Computed values

formula; symmetry; functional; modulus of rigidity (Hill average) [GPa]; Hill-averaged Young's modulus [GPa]; ν_VRH; speed of sound (longitudinal, polycrystalline) [km s⁻¹]; transverse sound velocity v_t of the polycrystalline aggregate [km s⁻¹]; Debye temperature Θ_D from the average sound velocity [K]
Ge2Te5; No. 12; PET-MAD-S 1.6 (machine-learned potential); 9.47; 23.86; 0.260; 2.296; 1.307; 134.1